First-principles data

Formula	Space group	System	Method	Result
Ba3SeO6	R-3, rhombohedral	substitutional Sr on the Ba site (6-fold site), 1 in 9	DD-RSH-CAM	computed widest gap near the Fermi level 6.222 eV; computed gap between filled and empty levels 6.222 eV
CdZn3Se2Te2	R3m, rhombohedral	(11-20) surface, 10.5 Å film	r2SCAN	electron affinity 3.7 eV